Simulation summary

Task: estimate the DFT (LDA) result for R-type 2L-BN in a sliding-induced stacking transition from Ab Bc to Ab Ca (biaxial strain ε = +1%, site order: bottom to top, uppercase = anion) (remark: not checked against measurements; the LDA lacks long-range dispersion).
Answer: interlayer E<sub>bind</sub> 10.34 meV/Å^2